crystal; space group; theory; mean interatomic distance between iron and its 11 nearest neighbouring atoms [Å]
Co3FeMn2P3; Amm2; DFT (PBEsol); 2.520